La4Pd12Zn (Im-3m); r²SCAN; DOS at the Fermi level 0.14 per eV per atom
Mn2CuSb3 (P-4m2); r²SCAN; DOS at the Fermi level 0.52 per eV per atom
D024 TiPd$_{3}$ (P6$_{3}$/mmc, #194); r²SCAN; DOS at the Fermi level 0.31 per eV per atom
ordered Sr$_{1.75}$Ca$_{0.25}$CoFeO$_{6}$ (R3m, #160); r2SCAN+U; DOS at the Fermi level 0.13 per eV per atom